DFT results

Mn on Ga's site next to a vacancy of Ga in wurtzite GaN in P63mc (charge -3, spin 2, about Cs symmetry, nucleus: Ga with 4 N at 1.93 to 1.96 Å, 3.27 Å from the atom with the most spin, mean of 2 alike) was studied in r2SCAN on HSE06 geometries (remark: may be spin-contaminated), where its ⁶⁹Ga quadrupole coupling constant equals -7.17 MHz and its spin-up minus spin-down electron count in the atom's Voronoi cell equals 0.007 electrons. Within DD-PBE0 on HSE06 geometries, In_Ga–Ca_Ga in beta-gallia in C2/m, #12 (charge +1, spin 1, on the Ga site with 6 O at a mean 2.00 Å and the Ga site with 6 O at a mean 2.00 Å, about C1 symmetry, nucleus: Ga with 6 O at 1.93 to 2.07 Å, 5.26 Å from the atom with the most spin) is found to have a ⁶⁹Ga quadrupole coupling constant of 16.5 MHz and a spin-up minus spin-down electron count in the atom's Voronoi cell of -0.005 electrons.